Calculated properties

At the r²SCAN+rVV10 level, CsNdTe2 in R-3m shows a compression modulus of 29 GPa.